First-principles data

* hexagonal indium nitride: WC lowest optical phonon at the zone centre (negative if imaginary) 83.74 cm⁻¹
* Sc6SiTe4S [C2/m, monoclinic]: GGA-PBEsol lowest optical phonon at the zone centre (negative if imaginary) 63.66 cm⁻¹
* Cu3Ag5 [Amm2, orthorhombic]: PET-OMAD-S (machine-learned potential) lowest optical phonon at the zone centre (negative if imaginary) 69.27 cm⁻¹
* CdIn6Eu2 [P-3m1, trigonal]: r²SCAN lowest optical phonon at the zone centre (negative if imaginary) 36.90 cm⁻¹
* WNi [Pmma]: PET-OMat-S (machine-learned potential) lowest optical phonon at the zone centre (negative if imaginary) 57.12 cm⁻¹
* SnZnNb4C2 [P-6m2, hexagonal]: PET-OMat-S (machine-learned potential) lowest optical phonon at the zone centre (negative if imaginary) 66.83 cm⁻¹
* LaAu4Al3 [P4/mmm]: HISS lowest optical phonon at the zone centre (negative if imaginary) 43.84 cm⁻¹
* Co2Cu4AgTi [Pmm2]: EAM (force field) lowest optical phonon at the zone centre (negative if imaginary) 60.19 cm⁻¹
* Ta3ScB4 [Pmm2, orthorhombic]: MACE-MPA-0 (machine-learned potential) lowest optical phonon at the zone centre (negative if imaginary) 115.4 cm⁻¹
* Cu2La2S5 [P4_2/m, tetragonal]: GGA-PBEsol lowest optical phonon at the zone centre (negative if imaginary) 61.83 cm⁻¹
* Sn2Au2YCa [P-3m1, trigonal]: PET-MAD-S 1.6 (machine-learned potential) lowest optical phonon at the zone centre (negative if imaginary) -65.16 cm⁻¹
* carbon dioxide [Pnma, orthorhombic], pressure: 3 GPa: PET-MAD-S 1.6+D3(BJ) (machine-learned potential) lowest optical phonon at the zone centre (negative if imaginary) 60.71 cm⁻¹